First-principles data

## wurtzite gallium(III) nitride (P63mc, No. 186), lithium-on-gallium substitution neighboring a silicon-on-gallium substitution (Li_Ga–Si_Ga), charge 0, spin 1/2, about Cs symmetry, nucleus: N with 4 Ga at 1.95 Å, 3.0 Å from the atom with the most spin
DD-PBE0 on HSE06 geometries results
¹⁴N isotropic hyperfine coupling constant: 3.47 MHz
¹⁴N dipolar HFCC A_dip (A∥ = A_iso + 2A_dip): 2.65 MHz
e²Qq/h (¹⁴N): 0.30 MHz
spin-up minus spin-down electron count in the atom's Voronoi cell: 0.046 electrons

## h-boron nitride, beryllium-on-boron substitution neighboring a silicon-on-boron substitution (Be_B–Si_B), at the measured lattice, charge -1, spin 1/2, about C1 symmetry, nucleus: N with 2 B at 1.42 to 1.43 Å and 1 Si at 1.70 Å, 1.7 Å from the atom with the most spin
PBEsol on HSE06 geometries results
remark: this charge is never the stable one
¹⁴N isotropic hyperfine coupling constant: 19.4 MHz
¹⁴N dipolar HFCC A_dip (A∥ = A_iso + 2A_dip): 2.48 MHz
e²Qq/h (¹⁴N): -1.07 MHz
spin-up minus spin-down electron count in the atom's Voronoi cell: 0.051 electrons

## wurtzite aluminum nitride, manganese-on-aluminum substitution (Mn_Al), charge +2, spin 1, about C3v symmetry, nucleus: N with 4 Al at 1.87 to 1.90 Å, 3.66 Å from the atom with the most spin, mean of 6 alike
HSE06 hybrid DFT results
¹⁴N isotropic hyperfine coupling constant: 0.40 MHz
¹⁴N dipolar HFCC A_dip (A∥ = A_iso + 2A_dip): 0.14 MHz
e²Qq/h (¹⁴N): 0.08 MHz
spin-up minus spin-down electron count in the atom's Voronoi cell: 0.003 electrons
l = 1 component of the spin population in the atom's PAW sphere: 0.002 electrons

## beta-silicon nitride (P63/m, No. 176), vanadium-on-silicon substitution, charge -2, spin 3/2, about Cs symmetry, nucleus: N with 2 Si at 1.66 Å and 1 V at 2.00 Å, 2.0 Å from the atom with the most spin
PBEsol on HSE06 geometries results
¹⁴N isotropic hyperfine coupling constant: -3.92 MHz
¹⁴N dipolar HFCC A_dip (A∥ = A_iso + 2A_dip): -0.08 MHz
e²Qq/h (¹⁴N): 1.11 MHz
spin-up minus spin-down electron count in the atom's Voronoi cell: 0.054 electrons